Simulation summary

Calculations on substitutional Cl on the O site in P4ON6 (space group Pnnm) (Δμ from equilibrium with the host's decomposition products) with r²SCAN with HSE06 band edges yield a formation energy at the VBM for charge state +1 of 0.30 eV, a formation energy at the VBM for charge state 0 of 3.03 eV and a formation energy at the VBM for charge state -1 of 5.95 eV.
Calculations on interstitial H in Ga3AlN4 (space group P-43m) with DD-RSH-CAM yield a (+/-) transition level above the valence band of 3.33 eV and a (+/-) transition level below the conduction band of 0.81 eV.